First-principles data

## Ho₂FeAl₃ (R3̄m)
r2SCAN+rVV10 results
crystallographic density Dx: 6.86 g/cm^3
ΔE vs. competing phases: 13 meV atom⁻¹
N(EF): 0.74 per eV per atom